Simulation summary

DFT (LDA) gives PtSi₂O₄ (P2₁/c, No. 14) (uniaxially strained by -3% along [100], zero transverse strain) a calculated bandgap energy of 0.6 eV.